Simulation summary

At the r2SCAN+D4 level, a sheet of γ-GaSe (1 layer) shows an electron affinity of 3.49 eV. As measured, GaSe (phase not stated) has an electron affinity of 3.35 eV.